the study of doping limits (r2SCAN, against HSE06's band edges) run on orthorhombic Hg4SeS3 in Pmn2_1 finished: n-type doping limit below the conduction band minimum = -1.085 eV, p-type Fermi level limit above E_v = 0.12 eV
the study of doping limits (r2SCAN, against HSE06's band edges) run on Cd2Ti3O8 in P63mc finished: n-type doping limit below the conduction band minimum = 0.45 eV, p-type Fermi level limit above E_v = 2.08 eV
the study of doping limits (r2SCAN, against HSE06's band edges) run on orthorhombic HgSO4 in Pmn2_1 finished: n-type doping limit below the conduction band minimum = 0.39 eV, p-type Fermi level limit above E_v = 0.84 eV
the study of doping limits (r2SCAN, against HSE06's band edges) run on rhombohedral CdGa4As4S in R3m finished: n-type doping limit below the conduction band minimum = -0.18 eV, p-type Fermi level limit above E_v = -0.23 eV